ordered GaAs0.75P0.25 [P-43m] was studied in Boltzmann equation in r²SCAN, where its off-diagonal fraction κOD/κL at 300 K (BTE, r2SCAN) equals 1.00 %, its lattice thermal conductivity anisotropy ratio κ_max/κ_min at 300 K (BTE, r2SCAN) equals 1.00, its minimum over directions of the lattice thermal conductivity κl at 300 K from r2SCAN Boltzmann transport equals 38.24 W/mK, its average frequency-normalised phonon linewidth at 300 K (Boltzmann transport, r2SCAN) equals 0.56 % and its average lattice thermal conductivity at 300 K (r2SCAN) equals 38.2 W/mK.
Within Boltzmann equation in r²SCAN, Ba5Ga6O14 [Cmc21] is found to have an off-diagonal fraction κOD/κL at 300 K (BTE, r2SCAN) of 23.04 % and an average frequency-normalised phonon linewidth at 300 K (Boltzmann transport, r2SCAN) of 2.53 %.
Within Boltzmann equation in r²SCAN+rVV10, TaNbSiTe4 [P21/c] is found to have an off-diagonal fraction κOD/κL at 300 K (BTE, r2SCAN) of 1.00 %, a κ_lat anisotropy (most conductive over least conductive direction) at T = 300 K in r2SCAN with a dispersion correction of 12.4, a minimum over directions of the lattice thermal conductivity κl at 300 K from r2SCAN Boltzmann transport of 1.49 W/mK, a mean relative phonon linewidth at 300 K (dispersion-corrected r2SCAN) of 0.7 % and an average lattice thermal conductivity at 300 K from the Boltzmann transport equation with r2SCAN of 12.57 W/mK.
RaTaNbSe4 [Pm] was studied in Boltzmann equation in r²SCAN, where its off-diagonal fraction κOD/κL at 300 K (BTE, r2SCAN) equals 9.00 % and its average frequency-normalised phonon linewidth at 300 K (Boltzmann transport, r2SCAN) equals 1.70 %.